Computed values

According to r²SCAN+SOC, Zn2Pd2Ba [Fmmm, No. 69] has a calculated band gap of 0.00 eV.

At the HSE12s level, the (110) surface of Sc5RhAu4 [P4/mmm] (7.0 Å film) shows a calculated band gap of 0.00 eV.

At the PBEsol level, the (100) facet of SnSe3 [P2_1/m, No. 11] (5.6 Å thin film) shows a calculated band gap of 0.53 eV.

At the HISS level, SnSrS2 [P2_1/m, No. 11] shows a calculated band gap of 0.85 eV.